Calculated properties

At the r2SCAN+rVV10 level, a C atom (in C4H10N; bonded to N and 3 C) of the adsorbed product of the step SiH2(NHtBu)2 → SiH2(NHtBu)* + NHtBu* on clean (100) surface of TiN (θ = 0.86 nm⁻²) (remark: the program warned about the relaxation's electronic state; the product may have lower forms) shows a bond length C-N of 1.46 Å, a shortest bond length C-C of 1.53 Å, a longest bond length C-C of 1.54 Å and a height above the adsorbate-free surface's top heavy atom of 3.3 Å.

At the r2SCAN+rVV10 level, a C atom (bonded to N and 2 C) of intact adsorbed aniline on La$_2$O$_3$(0001) (hexagonal, hydroxylated, 10.0 OH/nm²) (θ = 0.83 nm⁻²) (remark: one of several forms of this termination; the surface is metastable, as it has a lower form; a bond of the surface opens) shows a bond length C-N of 1.38 Å, a bond length C-C of 1.40 Å and a height above the adsorbate-free surface's top heavy atom of 1.5 Å.

At the DFT-r2SCAN level, a substitutional N impurity at the O site paired with a substitutional C impurity at the O site in hafnium zirconate (HfZrO$_4$) in Pc (polar orthorhombic phase, Hf/Zr in alternating (001) planes, q = +3, on a 4-fold and a 3-fold O site, C1 symmetry) (remark: the structure may be metastable in r2SCAN) shows a bond length C-N (at the defect) of 1.302 Å and a net spin moment of 0 μB.